Calculated properties

- zircon-type calcium chromate(VI): r2SCAN+rVV10 energy of formation -2.56 eV per atom [experiment: formation enthalpy = -1379 kJ/mol (tetragonal)]
- Bi2 Pd1 Pt1 Sr1 (space group P21/m): r2SCAN+rVV10 energy of formation -0.62 eV per atom
- chalcopyrite copper aluminum telluride: r2SCAN meta-GGA energy of formation -0.42 eV per atom
- As1 Nb3 Te3 (space group P63/m): r2SCAN meta-GGA energy of formation -0.64 eV per atom
- calcium difluoride (CaF2) (space group Pnma): r2SCAN+rVV10 energy of formation -4.26 eV per atom [experiment: CaF2 (Fm-3m): formation enthalpy = -1220 kJ/mol (298 K)]
- calcium zinc oxysulfide (CaZnOS) (space group P63mc): r2SCAN meta-GGA energy of formation -2.10 eV per atom
- Au1 Ni1 Ti1 (space group I4mm): r2SCAN meta-GGA energy of formation -0.47 eV per atom
- Ba2 Ga3 Ge1 (space group P3m1): r2SCAN meta-GGA energy of formation -0.61 eV per atom
- B2 In1 O6 Y1 (space group R-3): r2SCAN meta-GGA energy of formation -2.82 eV per atom
- NbNiB3 (space group Cmcm): r2SCAN meta-GGA energy of formation -0.54 eV per atom
- Mo1 Si1 (space group P213): r2SCAN meta-GGA energy of formation -0.32 eV per atom
- Ni8 P2 Si1 (space group Immm): r2SCAN meta-GGA energy of formation -0.42 eV per atom
- Nd2 Sc1 Si2 (space group P4/mbm): r2SCAN meta-GGA energy of formation -0.78 eV per atom
- Ga3AlP4 (space group I-42m): r2SCAN+rVV10 energy of formation -0.56 eV per atom
- NZP-type KHf2(PO4)3: r2SCAN meta-GGA energy of formation -3.00 eV per atom
- Li2 Ni1 Sn2 (space group I41/amd): r2SCAN meta-GGA energy of formation -0.34 eV per atom
- L21 Cu2TiAl: r2SCAN meta-GGA energy of formation -0.34 eV per atom
- fergusonite lutetium orthoniobate: r2SCAN meta-GGA energy of formation -3.43 eV per atom
- PrPd2As2 (space group I4/mmm): DFT (PBEsol) energy of formation -0.90 eV per atom
- As1 Cu1 Hf1 Si1 (space group P4/nmm): r2SCAN meta-GGA energy of formation -0.59 eV per atom
- brannerite-type CdV2O6 (space group C2/m): r2SCAN meta-GGA energy of formation -2.30 eV per atom
- B1 Ir2 (space group P63/mmc): r2SCAN meta-GGA energy of formation -0.15 eV per atom
- Cu2 Ga1 In1 Te4 (space group I-4): r2SCAN meta-GGA energy of formation -0.35 eV per atom
- Ti4ZnN2 (space group Cmcm): r2SCAN meta-GGA energy of formation -1.28 eV per atom